Calculated properties

Calculations on a La vacancy in A-La₂O₃ (charge -2, spin 1/2, about Cs symmetry, nucleus: La with 8 O at 2.34 to 2.88 Å, 2.75 Å from the atom with the most spin) with PBEsol on HSE06 geometries (remark: this charge is never the stable one; the state is in doubt; the isotropic part lacks core polarization) yield an isotropic ¹³⁹La hyperfine coupling a of -16.3 MHz and an axial ¹³⁹La hyperfine coupling b (A∥ = a + 2b) of -1.00 MHz.